Simulation summary

Electrons in ZnGa2GeN4 (I-42m) was studied in HSE06 + spin-orbit coupling, where its maximum S²σ/τ at 300 K equals 1.8 ×10¹⁰ W/(m K² s), its maximum S²σ/τ at 600 K equals 5.1 ×10¹⁰ W/(m K² s) and its maximum S²σ/τ at 900 K equals 9.1 ×10¹⁰ W/(m K² s).
Within HSE06 + spin-orbit coupling, hole-type charge carriers in Rb2Pb(SeO4)2 (R-3m) is found to have a thermopower at 600 K for a doping level of 1e+18 cm⁻³ of 768 uV/K, a thermopower at 600 K for a doping level of 1e+19 cm⁻³ of 570 uV/K, a thermopower at 600 K for a doping level of 1e+20 cm⁻³ of 371 uV/K and a thermopower at 600 K for a doping level of 1e+21 cm⁻³ of 171 uV/K.
Y2Ti4O11 (C2/c) was studied in r2SCAN, where its wavenumber of the most intense infrared band equals 249 1/cm, its IIR of the strongest band equals 2031 km/mol, its sum of IR intensities equals 22971 km/mol and its maximum polar-mode LO frequency ωLO equals 851 1/cm.
1:2 ordered perovskite Ba3MgTa2O9 was studied in r2SCAN, where its electronic part of the relative permittivity (εel) equals 4.25, its ε_ionic equals 23.7, its index of refraction (n) equals 2.06, its birefringence Δn equals 0.024, its reflectance R (hν < Eg) equals 0.120 and its electronic polarisability equals 25.5 Å³ per formula unit.
CsGdZnTe3 (Cmcm) (at T = 300 K) was studied in r2SCAN+rVV10, where its median velocity of phonons carrying heat along the worst-conducting direction equals 0.74 km/s and its median lifetime of heat-carrying phonons along the direction of lowest thermal conductivity equals 15 ps.
N-type carriers in Sr2YSbO6 (P2_1/c) was studied in r2SCAN + spin-orbit coupling, where its thermopower at 600 K for a doping level of 1e+18 cm⁻³ equals -529 uV/K, its thermopower at 600 K for a doping level of 1e+19 cm⁻³ equals -337 uV/K, its thermopower at 600 K for a doping level of 1e+20 cm⁻³ equals -183 uV/K and its thermopower at 600 K for a doping level of 1e+21 cm⁻³ equals -83 uV/K.
As2Se2S (R-3m) was studied in r2SCAN+rVV10, where its V/N equals 22.1 Å3/atom.
Within HSE06 + spin-orbit coupling, hole-type charge carriers in SrP3 (C2/m) is found to have a thermopower at 300 K for a doping level of 1e+18 cm⁻³ of 563 uV/K, a thermopower at 300 K for a doping level of 1e+19 cm⁻³ of 366 uV/K, a thermopower at 300 K for a doping level of 1e+20 cm⁻³ of 176 uV/K and a thermopower at 300 K for a doping level of 1e+21 cm⁻³ of 32 uV/K.
Within r2SCAN, ordered inverse spinel MgGa2O4 (P4_122) (at T = 600 K) is found to have a κL along a in a single 100 nm grain of 6.2 W/(m·K), a phonon thermal conductivity in the b direction inside one 100 nm grain of 6.2 W/(m·K) and a single-grain lattice thermal conductivity κl (c axis, 100 nm grain) of 6.8 W/(m·K).
Electrons in InF (P4/nmm) was studied in r2SCAN + spin-orbit coupling (remark: The undoped crystal's own electrons and holes change the coefficient by 10 μV/K or more up to 10²⁰ per cm³ at 300 K, up to 10²¹ at 600 K and up to 10²¹ at 900 K, and the second set's often at heavier doping and lower temperature too. Those values hang on the overlap, and on giving electrons and holes the same relaxation time. r2SCAN can close a real gap. HSE06 gives these bands no gap), where its thermopower at 900 K for a doping level of 1e+18 cm⁻³ equals -21 uV/K, its thermopower at 900 K for a doping level of 1e+19 cm⁻³ equals -21 uV/K, its thermopower at 900 K for a doping level of 1e+20 cm⁻³ equals -22 uV/K and its thermopower at 900 K for a doping level of 1e+21 cm⁻³ equals -27 uV/K.
Within HSE06 + spin-orbit coupling, holes in Ge2TeSe (Pmc21) is found to have a thermopower at 600 K for a doping level of 1e+18 cm⁻³ of 256 uV/K, a thermopower at 600 K for a doping level of 1e+19 cm⁻³ of 386 uV/K, a thermopower at 600 K for a doping level of 1e+20 cm⁻³ of 217 uV/K and a thermopower at 600 K for a doping level of 1e+21 cm⁻³ of 78 uV/K.
La3Al5O12 (Ia-3d) was studied in r2SCAN, where its avg. on-site spring constant k of La equals 251 N/m, its avg. on-site spring constant k of Al equals 342 N/m and its avg. on-site spring constant k of O equals 221 N/m.